Computed values

Formula  Symmetry  System  Theory  Electron affinity (EA) [eV]
PbSn$_4$SeTe$_4$(110) surface  No. 107  9.6 Å slab  DFT-r2SCAN  3.8
Al5P3As2  R3m  (11-20) surface, 7.9 Å film  DFT-HSE06  4.1